formula & symmetry & theory & remark & alloy formation enthalpy from the Amm2 parent compounds Rb$_{2}$PdF$_{3}$Br and Rb$_{2}$PdCl$_{3}$Br [meV atom⁻¹] \\
\hline
Rb$_{2}$PdClF$_{2}$Br & Amm2, no. 38 & TPSS & doubtful: it includes the strain energy of another functional's geometry & 11.75 \\